compound & symmetry & case & theory & density of states within about 0.2 eV of the Fermi energy [states/eV per atom] & average Fermi velocity [10⁵ m/s] \\
\hline
CuO & #131 & (100)-plane biaxial strain: +4.5%, cell clamped out of plane & PBE & 0.566 & 2.919 \\